Simulation summary

PBEsol run on HgZn₃STe₃ in Amm2, No. 38, (010) surface, 21.2 Å film finished: conduction band minimum below the vacuum level = 4.91 eV
HSE06 run on MgGa₂GeN₄ in I4̄2m, No. 121, (100) surface, 4.6 Å film finished: conduction band minimum below the vacuum level = 5.89 eV
r2SCAN run on molybdenum(VI) dichloride dioxide, two-dimensional crystal finished: conduction band minimum below the vacuum level = 5.86 eV
PBEsol+U run on Fe2HfF8 in I-42m, (110) surface, 7.0 Å film finished: conduction band minimum below the vacuum level = 3.87 eV